Simulation summary

Calculations on a Ga atom (neighbours O at 1.89, 1.92 and 2.02 Å; H at 1.53 Å; nearest metal In at 3.04 Å; 1.53 Å from the defect) at interstitial H (charge -1; as H on metal; nearest metals Ga at 1.5 Å, Ga at 2.8 Å, Zn at 3.0 Å, Ga at 3.1 Å and Zn at 3.7 Å) in low-density amorphous structure of InGaZnO4 at 5.24 grams per cubic centimetre with r²SCAN ΔSCF (remark: not checked against measurements; a learned potential made the glass; usually not the lowest form at this charge; without the cell's charged background, about 0.2 eV higher per unit of positive charge) yield a Ga 2p chemical shift in binding energy, referenced to the average of all Ga sites in the defect-free film of 0.16 eV.